Formula  Space group  System  Theory  Remark  E$_{b}$ (p-type limit, E$_{F}$ = E$_{v}$, energy released on pairing) [eV]
ZnGaInO$_{4}$  P2/m  complex of an Al atom occupying a Zn lattice site and a F interstitial defect, an ordered alloy  HSE  the host may rearrange around Al_Zn–F_i(+1); F_i can rearrange into a lower defect  -0.12